compound & symmetry & system & theory & remark & substitutional energy [eV] \\
\hline
Zr5Si3 & P-31m & Al substituting for Si (Al_Si), 1/18 substitution & PET-OMat-S (machine-learned potential) & - & 1.31 \\
delafossite PdCoO2 & - & Zr substituting for Pd (Zr_Pd), 1/7 substitution & r²SCAN+SOC & - & -3.65 \\
famatinite-type Cu3SbSe4 & - & As substituting for Cu (As_Cu) (site 1 of 2), 1/12 substitution & GGA-PBEsol & - & 1.46 \\
Nb3CrAl2C2 & P3m1 & Sn substituting for Al (15-fold site), 1 in 8 & HSE & - & 0.60 \\
2H-SnS2 & - & Te substituting for S (Te_S), 1/18 substitution & HSE06+D3(BJ) & doubtful: it includes the strain energy of another functional's geometry & 1.02 \\
LiScPdSn & F-43m & Tl substituting for Sn, 1 in 8 & HSE & doubtful: it includes the strain energy of another functional's geometry & 1.18 \\
La6GeAs3S2 & P-1 & Al substituting for As (Al_As) (site 2 of 2), 1/9 substitution & SG4 & doubtful: it includes the strain energy of another functional's geometry & 3.71 \\
PuIr2 & Fd-3m & Ca substituting for Pu (Ca_Pu), 1/8 substitution & GGA-PBEsol & - & 0.77 \\
GaAl5As5Sb & P3m1 & Te substituting for Sb (Te_Sb), 1/4 substitution & rev-vdW-DF2 & doubtful: it includes the strain energy of another functional's geometry & 0.03 \\
ScZn2BiO6 & R3 & Au substituting for Zn (Au_Zn) (site 2 of 2), 1/8 substitution & r²SCAN & - & 5.09 \\
Ba4Ag2Ga & R-3m & Cd substituting for Ag (Cd_Ag), 1/8 substitution & GGA-PBEsol & - & -0.15 \\
MgZn3S4 & Cm & Al substituting for Zn (site 1 of 3), 1 in 12 & vdW-DF-C09 & doubtful: it includes the strain energy of another functional's geometry & 1.17 \\
Zr2TaNb3N6 & Pm & P substituting for N (next to 3 Nb and 3 Zr), 1 in 12 & HSE & - & 3.40 \\
Ga2Al4N3As3 & P3m1 & Si substituting for Al (Si_Al) (next to 4 As), 1/12 substitution & r²SCAN+SOC & - & 1.12 \\
Cu2CdSiS4 & Pmn2_1 & Ti substituting for Cd (Ti_Cd), 1/4 substitution & r²SCAN & - & -0.58 \\
InSnSb & P3m1 & Mg substituting for In (Mg_In), 1/9 substitution & PET-MAD-S 1.6 (machine-learned potential) & - & -0.07 \\